According to r2SCAN, MoRuP2 (P63/mmc, No. 194) has an E_f of -0.6 eV per atom. At the r2SCAN+rVV10 level, Mg6Al6As8S15 (P2/m, No. 10) shows an E_f of -1.1 eV per atom. According to r2SCAN+rVV10, TlSnTe2 (R-3m) has an E_f of -0.3 eV per atom. At the r2SCAN+rVV10 level, BaAl4O7 (Pnma, No. 62) shows an E_f of -3.3 eV per atom. At the r2SCAN level, NaIrO3 (R-3c, No. 167) shows an E_f of -1.1 eV per atom. At the r2SCAN level, Ba3Sc2As2O5 (C2/m, No. 12) shows an E_f of -2.8 eV per atom. At the r2SCAN+rVV10 level, CsP (P212121, No. 19) shows an E_f of -0.6 eV per atom. At the r2SCAN+U level, Tl2NiMnO6 (R3) shows an E_f of -1.2 eV per atom. At the r2SCAN+rVV10 level, KCaBi (P4/nmm, No. 129) shows an E_f of -0.9 eV per atom. According to PBE, CePdCdIn (F-43m, No. 216) has an E_f of -0.5 eV per atom. At the r2SCAN+rVV10 level, LuZrSb (I4/mmm) shows an E_f of -0.9 eV per atom. According to r2SCAN, Cu2MgHfSe4 (P-3m1, No. 164) has an E_f of -0.9 eV per atom. At the r2SCAN+rVV10 level, RbIrS2 (R-3m, No. 166) shows an E_f of -0.9 eV per atom. At the r2SCAN level, NaTlO (Pnma, No. 62) shows an E_f of -1.1 eV per atom. At the r2SCAN level, SrLaAlO4 (I4mm, No. 107) shows an E_f of -3.4 eV per atom. According to r2SCAN, SrPt2Sn2 (C2/m, No. 12) has an E_f of -0.8 eV per atom. Experimentally, TiS2 (hexagonal, P-3m1) has a formation enthalpy of -407.1 kJ/mol (298 K). According to vdW-DF3-opt2, TiS2 (R-3m, No. 166) has an E_f of -1.4 eV per atom. At the PBEsol level, Na2PdCuH6 (Fm-3m, No. 225) shows an E_f of -0.2 eV per atom. At the r2SCAN level, NbVB4 (P6/mmm, No. 191) shows an E_f of -0.8 eV per atom. According to r2SCAN+rVV10, La3Sb (Pm-3m) has an E_f of -0.7 eV per atom. According to r2SCAN, CsGaSi2O6 (C2221, No. 20) has an E_f of -2.7 eV per atom. According to r2SCAN, KNO (P-1, No. 2) has an E_f of -0.8 eV per atom. At the r2SCAN+rVV10 level, TlVO3 (Cm) shows an E_f of -2.0 eV per atom. At the r2SCAN level, YNbP (Pnma, No. 62) shows an E_f of -1.1 eV per atom.